compound  symmetry  functional  C33 [GPa]  C44 [GPa]  νH  speed of sound (longitudinal, polycrystalline) [km s⁻¹]  transverse acoustic velocity vT in polycrystalline form [km s⁻¹]  Debye characteristic temperature from elastic data [K]
VIrCo  P63/mmc  GGA-PBEsol  588.3  135.7  0.278  6.131  3.402  490.6